Crystal, Case, Method, Remark, "Stable defect charge at EF − EV = 0, with EV that of Si0.5Ge0.5 [e]", Stable charge state at the CBM of Si0.5Ge0.5 [e]
near-interface Si dangling bond with two Si and one Ge back-bonds at SiO2 on Si-strained Si0.5Ge0.5(001), "z = 0.8 Å into Si0.5Ge0.5, with z = 0 at interface 2", HSE06 hybrid DFT, one site in one model; shallow levels aren't counted, 0.00, -1
interstitial H near the strained-Si0.5Ge0.5/Si(001) interface (pseudomorphic), "d = 1.4 Å into Si from interface 1, 2-fold Si coordination for q = +1, 1-fold for q = -1", TASK, one site in one model; shallow levels aren't counted, 1, -1